Simulation summary

Within DFT-HSE06, C15 Laves phase V2Ta is found to have a N(E) within ~0.2 eV of EF of 1.342 states/eV per atom.
Within DFT-r2SCAN, monoclinic scandium tantalum carbide (Sc2TaC2) (space group C2/c, no. 15) (-2% isotropic strain within the (001) plane) is found to have a N(E) within ~0.2 eV of EF of 0.335 states/eV per atom, a total energy per atom referenced to zero strain of 12.79 meV atom⁻¹ and a mean in-plane stress (negative in compression) of -7.306 GPa.
hexagonal niobium manganese carbide (NbMnC) (space group P-62m, no. 189) (with the lattice vectors of HfMnC) was studied in DFT (LDA), where its N(E) within ~0.2 eV of EF equals 0.672 states/eV per atom.
Fe3CoPdMn (space group P3m1) was studied in vdW-DF2, where its N(E) within ~0.2 eV of EF equals 0.881 states/eV per atom, its spin polarization near EF equals -58.83 % and its largest single-site spin moment (m_max) equals 3.320 μB.
Within OFR2, CoAu3Ta4 (space group P-3m1) is found to have a N(E) within ~0.2 eV of EF of 0.700 states/eV per atom.
W3Mo2N5 (space group Cm) (+1% biaxial strain in the (001) plane) was studied in DFT (LDA), where its N(E) within ~0.2 eV of EF equals 0.536 states/eV per atom.
Within DFT-r2SCAN, hexagonal intermetallic Mg3La3NiPd2 (space group P-62m, no. 189) (+2% biaxial (10-10) strain at constant perpendicular cell length) is found to have a N(E) within ~0.2 eV of EF of 0.764 states/eV per atom, a total energy per atom referenced to zero strain of 7.757 meV atom⁻¹ and a mean in-plane stress (negative in compression) of 2.506 GPa.
Within DFT-HSE06, monoclinic lithium rhodium silicide (LiRhSi2) (space group P2_1/m, no. 11) is found to have a N(E) within ~0.2 eV of EF of 0.192 states/eV per atom.
B2 RuTi (under uniaxial strain of -0.5% in the [111] direction) was studied in SCAN+rVV10, where its N(E) within ~0.2 eV of EF equals 0.217 states/eV per atom, its mean carrier speed at the Fermi energy equals 7.035 10⁵ m/s, its total energy per atom referenced to zero strain equals 0.197 meV atom⁻¹ and its uniaxial stress σ (positive in tension) equals -1.282 GPa.
TaNbN (space group P4/nmm) was studied in DFT (LDA), where its N(E) within ~0.2 eV of EF equals 0.581 states/eV per atom.
Within DFT-HSE06, monoclinic SnTi2S4Te2 (space group Cm, no. 8) is found to have a N(E) within ~0.2 eV of EF of 0.179 states/eV per atom.
Within MS2, tetragonal VBPO (space group P4/nmm, no. 129) is found to have a N(E) within ~0.2 eV of EF of 0.303 states/eV per atom, a spin polarization near EF of 66.53 % and a largest single-site spin moment (m_max) of 2.222 μB.
Within DFT-r2SCAN, tetragonal intermetallic BaZn2Bi2 (space group I4/mmm, no. 139) (under uniaxial strain of +1.5% in the [110] direction) is found to have a N(E) within ~0.2 eV of EF of 0.234 states/eV per atom.
Within DFT (LDA), tetragonal intermetallic CoNi2Zn (space group P4/mmm, no. 123) is found to have a N(E) within ~0.2 eV of EF of 0.906 states/eV per atom, a mean carrier speed at the Fermi energy of 2.952 10⁵ m/s, a spin polarization near EF of -56.49 % and a largest single-site spin moment (m_max) of 1.628 μB.
orthorhombic intermetallic SrIrNi (space group Imma, no. 74) (under uniaxial strain of +1.6% in the [100] direction) was studied in HSE12s+SOC, where its N(E) within ~0.2 eV of EF equals 0.469 states/eV per atom.
Within PBEsol+SOC, trigonal Ce2STeH2 (space group P-3m1, no. 164) is found to have a N(E) within ~0.2 eV of EF of 2.114 states/eV per atom, a largest single-site spin moment (m_max) of 0.845 μB and a maximum magnitude of the site-projected orbital moment of 0.777 μB.
Within DFT-PBEsol, Sc4RhCu2Sn (space group R-3m) is found to have a N(E) within ~0.2 eV of EF of 0.765 states/eV per atom.
Within DFT-PBEsol, trigonal intermetallic La6Co2Mn (space group P-31m, no. 162) (remark: doubtful) is found to have a N(E) within ~0.2 eV of EF of 0.959 states/eV per atom.
tetragonal intermetallic Ti4CuAl (space group P4/mmm, no. 123) was studied in LAK, where its N(E) within ~0.2 eV of EF equals 0.755 states/eV per atom.
Y2Ni2Ga3 (space group C2/m) (+3% shear strain between [010] and [001]) was studied in vdW-DF-C09, where its N(E) within ~0.2 eV of EF equals 0.709 states/eV per atom.
Within DFT-PBEsol, tetragonal intermetallic MnMo3Ga4 (space group P4/mmm, no. 123) (remark: not the ground state) is found to have a N(E) within ~0.2 eV of EF of 0.836 states/eV per atom, a spin polarization near EF of -3.66 %, a VRH shear modulus G of 48.17 GPa, an E_VRH of 131.0 GPa, an elastic stiffness coefficient c11 of 163.2 GPa and an elastic stiffness coefficient c12 of 143.7 GPa.
rhombohedral intermetallic Pd2NiSn4 (space group R-3m, no. 166) (under uniaxial strain of +3% in the [1-100] direction) was studied in DFT-r2SCAN, where its N(E) within ~0.2 eV of EF equals 0.352 states/eV per atom, its total energy per atom referenced to zero strain equals 4.259 meV atom⁻¹ and its uniaxial stress σ (positive in tension) equals 2.269 GPa.
Within HISS, orthorhombic intermetallic CrFeIr2 (space group Pmmm, no. 47) (+3% isotropic strain within the (001) plane) is found to have a N(E) within ~0.2 eV of EF of 0.488 states/eV per atom and a spin polarization near EF of -2.46 %.
Within r²SCAN+SOC, monoclinic intermetallic Pd8AgAu (space group P2/m, no. 10) (with the lattice vectors of Cu8AgAu) is found to have a N(E) within ~0.2 eV of EF of 1.315 states/eV per atom.
Within r²SCAN+D4, tetragonal MgZnSiAl2 (space group I4mm, no. 107) is found to have a N(E) within ~0.2 eV of EF of 0.289 states/eV per atom.
orthorhombic Al5N3PAs (space group Imm2, no. 44) (+1% isotropic strain within the (010) plane) was studied in WC, where its N(E) within ~0.2 eV of EF equals 0.043 states/eV per atom.
Within r²SCAN-L, ZrPdAuIn (space group F-43m) (+2% biaxial strain in the (111) plane) is found to have a N(E) within ~0.2 eV of EF of 0.466 states/eV per atom, a mean carrier speed at the Fermi energy of 5.583 10⁵ m/s, a total energy per atom referenced to zero strain of 10.26 meV atom⁻¹ and a mean in-plane stress (negative in compression) of 4.294 GPa.
Within DFT (LDA), trigonal Nb3RuC2N2 (space group P3m1, no. 156) is found to have a N(E) within ~0.2 eV of EF of 0.449 states/eV per atom.
trigonal intermetallic Fe7Al2 (space group P-3m1, no. 164) was studied in OFR2, where its N(E) within ~0.2 eV of EF equals 0.692 states/eV per atom, its spin polarization near EF equals -19.75 % and its largest single-site spin moment (m_max) equals 2.344 μB.
Within WC, trigonal yttrium oxide (Y2O) (space group P-3m1, no. 164) is found to have a N(E) within ~0.2 eV of EF of 1.080 states/eV per atom and a mean carrier speed at the Fermi energy of 2.739 10⁵ m/s.
trigonal intermetallic Cr3Co4Sn2 (space group P-3m1, no. 164) was studied in DFT-r2SCAN (remark: not the ground state), where its N(E) within ~0.2 eV of EF equals 0.626 states/eV per atom, its spin polarization near EF equals 65.40 % and its largest single-site spin moment (m_max) equals 2.594 μB.
Within SCAN, rhombohedral InGa2B2Bi5 (space group R3m, no. 160) (+3.6% isotropic strain within the (0001) plane) is found to have a N(E) within ~0.2 eV of EF of 0.205 states/eV per atom.